Simulation summary

Q: What does SOGGA give for the (001) surface of Pt4In [Imma] (13.9 Å film)?
A: The WF is 4.72 eV.

Task: estimate the optB88-vdW result for the (110) face of tetragonal Sc₅Co₄Cu [P4/mmm, #123] (d_slab = 4.3 Å).
Answer: WF 2.70 eV

Task: estimate the GGA-PBEsol result for the (110) surface of Mg5Rh4In [P4/mmm] (6.6 Å film).
Answer: WF 4.31 eV

Q: What does r²SCAN give for the (10-10) face of hexagonal Cu₅In [P-62m, #189] (d_slab = 11.9 Å)?
A: The WF is 4.49 eV.

Q: What does r²SCAN give for the (110) face of tetragonal MoPt₂Cu [P4/mmm, #123] (d_slab = 3.9 Å)?
A: The WF is 5.13 eV.

As measured, Ca (Fm-3m) has a work function of 2.76 eV (mean of literature values).
Q: What does optB86b-vdW give for the (0001) face of hcp calcium [P6₃/mmc, #194] (d_slab = 19.2 Å)?
A: The WF is 3.17 eV.

Q: What does HISS give for the (10-10) face of rhombohedral Au₂Sn₃ [R-3c, #167] (d_slab = 8.4 Å)?
A: The WF is 4.31 eV.

Task: estimate the HSE03 result for the (001) face of orthorhombic WPt₂ [Cmcm, #63] (d_slab = 9.0 Å).
Answer: WF 5.44 eV

Q: What does HSE06 give for the (110) face of cubic AuSnBi [F-43m, #216] (d_slab = 4.8 Å)?
A: The WF is 4.24 eV.

Q: What does optB86b-vdW give for the (101) face of tetragonal CaZn₄Al₂ [I4/mmm, #139] (d_slab = 4.1 Å)?
A: The WF is 4.56 eV.

Q: What does HSE06 give for the (100) face of orthorhombic LaPt₂Ge [Cmcm, #63] (d_slab = 10.2 Å)?
A: The WF is 3.65 eV.

Task: estimate the r2SCAN+D3(BJ) result for an ultrathin sheet of monoclinic NbWS₂Te₂ [Cm, #8] (number of layers: 2) (remark: doubtful).
Answer: WF 5.09 eV